- intermetallic Pt<sub>3</sub>Cd [Pm-3m]: PBE (remark: doubtful) density 17.56 g/cc